| crystal | symmetry | case | measured | method | remark | electron effective mass [m_e] |
|---|---|---|---|---|---|---|
| ordered CsGeCl1.5Br1.5 | #8 | +2.25% shear deformation between [001] and [010] | - | DFT (LDA) | doubtful: the gap is so narrow that the bands may be inverted | 0.08 |
| ordered ZrGe0.5Si0.5O4 | #143 | under uniaxial strain of +1.5% in the [11-20] direction | - | DFT-PBEsol | - | 0.79 |
| Zr3GeO8 | #47 | - | - | DFT-PBEsol | doubtful | 0.98 |
| InPO3 | #160 | - | - | DFT-r2SCAN | - | 0.21 |
| SbAsF6 | #6 | +5.4% shear deformation between [100] and [010] | - | PBE+D3(BJ) | - | 1.61 |
| ordered As2S1.5Te1.5 | #160 | - | - | r2SCAN+rVV10 | - | 0.22 |
| In5AlP2As4 | #6 | - | - | DFT-r2SCAN | - | 0.04 |
| ordered Sn0.5Ge0.5Se | - | freestanding sheet, under an in-plane biaxial strain of +4.8% | - | DFT-PBEsol | - | 0.28 |
| ordered Mg0.25Cd0.25Zn0.5S | #156 | +0.75% isotropic strain within the (0001) plane | - | DFT-PBEsol | - | 0.17 |
| hexagonal BN | - | +3% [0001] uniaxial strain, lateral dimensions fixed | - | GLLB-SC | - | 0.73 |
| AlB5As6 | Pm | - | - | rev-vdW-DF2 | doubtful | 0.31 |
| Al2BN3 | #156 | at 4 gigapascals | - | mBJ | - | 0.40 |
| Al6PAs3Sb2 | #156 | - | - | DFT (LDA) | - | 0.13 |
| ordered AlIn0.5Ga0.5O3 | #146 | at 4 gigapascals | - | DFT-PBEsol | - | 0.30 |
| Mg2Hg4S5Se | #156 | - | - | DFT-PBE | - | 0.06 |
| ordered Ge0.4375Si0.5625 | #6 | +2.4% isotropic strain within the (010) plane | - | DFT-PBEsol | doubtful: the gap is so narrow that the bands may be inverted | 0.25 |
| ordered Ge1.5Si1.5N4 | #6 | - | - | DFT (LDA) | doubtful | 0.47 |
| ordered Sn1.5Ge1.5N4 | #5 | under uniaxial strain of +1% in the [100] direction | - | DFT-r2SCAN | - | 0.14 |
| Zn6S5Se | P3m1 | -0.75% biaxial strain in the (0001) plane | - | DFT-PBEsol | - | 0.16 |
| rutile NiF2 | #136 | +1.6% isotropic strain within the (001) plane | - | PBEsol+U | - | 1.98 |
| TiSiC2 | #186 | - | - | DFT-PBE | - | 0.71 |
| InGaAlSb3 | #8 | Cm-ordered, unlike-pair fraction 57% | - | DFT-r2SCAN | - | 0.05 |
| ordered Mg0.5Zn0.5Al2O4 | #216 | - | - | DFT-PBEsol | - | 0.36 |
| ilmenite-type MgSnO3 | #148 | - | - | DFT-PBEsol | - | 0.29 |
| ordered CsSnCl1.5Br1.5 | #25 | +2.4% isotropic strain within the (001) plane | - | DFT-r2SCAN | - | 0.25 |
| Zn2InAlO5 | #194 | - | - | DFT-r2SCAN | - | 0.28 |
| hexagonal YAlO3 | P63/mmc | -1.6% uniaxial strain along [1-100] | - | DFT-r2SCAN | - | 0.41 |
| Cr3FeO6 | #146 | - | - | DFT-PBEsol | doubtful | 4.49 |
| ordered Sn0.125Ge0.125Si0.75O2 | #5 | +2% isotropic strain within the (010) plane | - | DFT-PBEsol | - | 0.84 |
| 4H-SiC | #186 | under uniaxial strain of +2% in the [0001] direction | unstrained SiC (4H, P63mc): electron mass = 0.36 m_e (conductivity) | DFT-PBEsol | - | 0.34 |
| ordered Ga0.25Al0.75N | #215 | - | - | DFT-PBE | - | 0.36 |
| ReO3-type AlF3 | - | -1% isotropic strain within the (001) plane | - | DFT-PBEsol | - | 0.56 |